Computed values

Ru(0001), with a quarter layer of O in hcp hollows (2×2), Cl atom (in Cl2Ge; bonded to Ge) of reacted GeCl4 (split into Cl2Ge (on O and Ru) and 2 × Cl (on Ru)), coverage 0.99 per nm²
functional: RPBE ΔSCF on r2SCAN+rVV10 geometries
remark: its lab check passed, but had no case like this; other products may be lower
Cl 2p3/2 core-level binding energy relative to E$_F$ (calibrated against one experimental peak): 198.52 eV

bare α-Al2O3(0001), Cl atom (bonded to Al of the surface) of reacted SiHCl3 (split into Cl2HSi (on Al and O) and Cl (on Al)), coverage 0.73 per nm²
functional: r2SCAN ΔSCF on r2SCAN+rVV10 geometries
remark: its lab check passed, but had no case like this; other products may be lower
Cl 2p3/2 XPS binding energy referred to the vacuum level of the surface before adsorption and calibrated to a single measured peak: 203.53 eV

gaseous silicon dichloride (SiCl2), Cl atom (bonded to Si; one of 2 alike), gas phase, single molecule
functional: RPBE ΔSCF on r2SCAN+rVV10 geometries
chlorine 2p3/2 ionisation energy referred to the vacuum level and calibrated against one measured line: 206.06 eV
Cl 2p3/2 binding energy shift relative to Cl bonded to H in gas-phase HCl: -1.33 eV

H-terminated Si(100)-(2×1) (one H per dimer atom), Cl atom (bonded to Si of the surface) of reacted PCl3 (split into Cl2P (on Si) and Cl (on Si)), θ = 0.85 nm⁻²
functional: PBEsol ΔSCF on r2SCAN+rVV10 geometries
remark: its lab check passed, but had no case like this; other products may be lower
Cl 2p3/2 XPS binding energy referred to the vacuum level of the surface before adsorption and calibrated to a single measured peak: 203.90 eV

a-HfO$_2$ with OH coverage of 6.7 nm⁻², Cl atom (bonded to Si; accepting an H bond from O; one of 3 alike) of intact adsorbed SiCl4, θ = 0.84 nm⁻²
functional: PBEsol ΔSCF on r2SCAN+rVV10 geometries
remark: its lab check passed, but had no case like this; one small patch, and a learned potential made the glass; at best metastable, as a reacted form is lower
Cl 2p3/2 XPS binding energy referred to the vacuum level of the surface before adsorption and calibrated to a single measured peak: 202.95 eV

clean Mo(110), Cl atom (bonded to Si) of intact adsorbed SiCl4, θ = 0.89 nm⁻²
functional: PBEsol ΔSCF on r2SCAN+rVV10 geometries
remark: its lab check passed, but had no case like this; at best metastable, as a reacted form is lower; a charge-transfer final state, so the main line may lie higher
Cl 2p3/2 core-level binding energy relative to E$_F$ (calibrated against one experimental peak): 200.61 eV

amorphous SiO2 with 4.1 OH per nm², Cl atom (in ClHSi; bonded to Si) of the adsorbed product of the step O-H* + O-SiHCl2* → (O)2SiHCl* + HCl (earlier: SiHCl3 binds at O-H and loses Cl as HCl), coverage 0.69 per nm²
functional: PBEsol ΔSCF on r2SCAN+rVV10 geometries
remark: its lab check passed, but had no case like this; one small patch, and a learned potential made the glass; the surface is metastable, as it has a lower form; the product may have lower forms
Cl 2p3/2 XPS binding energy referred to the vacuum level of the surface before adsorption and calibrated to a single measured peak: 205.92 eV

OH-terminated m-ZrO$_2$(001) (7.5 bridging OH nm⁻²), Cl atom (in Cl3Hf; bonded to Hf, and to Zr of the surface; accepting an H bond from O) of the adsorbed product of the step O-H* + HfCl4 → O-HfCl3* + HCl, θ = 0.93 nm⁻²
functional: PBEsol ΔSCF on r2SCAN+rVV10 geometries
remark: its lab check passed, but had no case like this; the product may have lower forms
Cl 2p3/2 XPS binding energy referred to the vacuum level of the surface before adsorption and calibrated to a single measured peak: 204.00 eV

clean Ir(111), Cl atom (bonded to Zr) of intact adsorbed ZrCl4, θ = 0.98 nm⁻²
functional: PBEsol ΔSCF on r2SCAN+rVV10 geometries
remark: its lab check passed, but had no case like this
Cl 2p3/2 core-level binding energy relative to E$_F$ (calibrated against one experimental peak): 198.05 eV

bare GaAs(110), Cl atom (in Cl3Si; bonded to Si; one of 3 alike) of reacted SiCl4 (split into Cl3Si (on As) and Cl (on Ga)), coverage 0.74 per nm²
functional: HSE06 ΔSCF on r2SCAN+rVV10 geometries
remark: its lab check passed, but had no case like this; other products may be lower
Cl 2p3/2 XPS binding energy referred to the vacuum level of the surface before adsorption and calibrated to a single measured peak: 204.99 eV

NiSi(010) (clean surface, Pnma indexing, b = shortest axis), Cl atom (in Cl4Si2; bonded to Si; one of 2 alike) of reacted Si2Cl6 (split into Cl4Si2 (on Ni and Si) and 2 × Cl (on Si)), θ = 0.89 nm⁻²
functional: r2SCAN ΔSCF on r2SCAN+rVV10 geometries
remark: its lab check passed, but had no case like this; the thin slab distorts; the surface is metastable, as it has a lower form; other products may be lower
Cl 2p3/2 core-level binding energy relative to E$_F$ (calibrated against one experimental peak): 198.93 eV

clean MgO(100) surface, Cl atom (bonded to Mg of the surface) of reacted SiMe3Cl (split into C3H9Si (on O) and Cl (on Mg)), θ = 0.71 nm⁻²
functional: PBEsol ΔSCF on r2SCAN+rVV10 geometries
remark: its lab check passed, but had no case like this; other products may be lower
Cl 2p3/2 XPS binding energy referred to the vacuum level of the surface before adsorption and calibrated to a single measured peak: 201.26 eV

bare (001) surface of C54-TiSi$_2$, Cl atom (bonded to Si, and to Ti of the surface; Cl-Si 2.17 Å, Cl-surface Ti 2.64 Å) of intact adsorbed Si2Cl6, θ = 0.64 nm⁻²
functional: PBEsol ΔSCF on r2SCAN+rVV10 geometries
remark: its lab check passed, but had no case like this; the thin slab distorts; the surface is metastable, as it has a lower form; partly dissociated, with a bond stretched by over 18%; at best metastable, as a reacted form is lower; a bond of the surface opens
Cl 2p3/2 core-level binding energy relative to E$_F$ (calibrated against one experimental peak): 199.88 eV

bare non-crystalline InGaZnO$_4$, Cl atom (bonded to B, and to Zn of the surface) of intact adsorbed BCl3, θ = 0.86 nm⁻²
functional: HSE06 ΔSCF on r2SCAN+rVV10 geometries
remark: its lab check passed, but had no case like this; one small patch, and a learned potential made the glass; partly dissociated, with a bond stretched by over 18%; at best metastable, as a reacted form is lower
Cl 2p3/2 XPS binding energy referred to the vacuum level of the surface before adsorption and calibrated to a single measured peak: 205.20 eV

clean Co(0001), Cl atom (in Cl3Mo; bonded to Mo) of the adsorbed product of the step MoCl4* → MoCl3* + Cl* (earlier: MoCl5 dissociates at its bond to Cl), θ = 1.19 nm⁻²
functional: RPBE ΔSCF on r2SCAN+rVV10 geometries
remark: its lab check passed, but had no case like this; the product may have lower forms
Cl 2p3/2 core-level binding energy relative to E$_F$ (calibrated against one experimental peak): 198.36 eV